| crystal | symmetry | theory | result |
|---|---|---|---|
| YbSiO₃ | C2/c, No. 15 | DFT (r2SCAN) | atomic volume 13.4 Å³/atom |
| FeMgSi₂N₄ | P2₁, No. 4 | DFT (r2SCAN) | net spin moment 0.00 μB/atom |
| Nb₈CsSi₂Te₈ | P4/m, No. 83 | r2SCAN+rVV10 | net spin moment 0.00 μB/atom |
| Hf3NiPt2InSnSb | Imm2 | DFT (PBEsol) | bulk modulus B 145 GPa |
| Ni₃Fe | Cmmm, No. 65 | DFT (r2SCAN) | calculated density 8.86 g/cm3; E_compound − E_competing phases 70 meV atom⁻¹; cohesive energy 4.72 eV atom⁻¹; density of states at the Fermi energy 0.79 per eV per atom |
| BaHfP₂O₈ | C2/m, No. 12 | DD-r2SCANH with spin-orbit coupling | DD-r²SCANH direct–fundamental gap difference E_g,dir − E_g 0.10 eV |
| Pd₄HfMg₄ | I4/mmm, No. 139 | DFT (r2SCAN) | E_form -0.66 eV atom⁻¹ |
| lithium scandate | I4₁/amd, No. 141 | hybrid DFT (HSE06) | atomic volume 10.1 Å³/atom |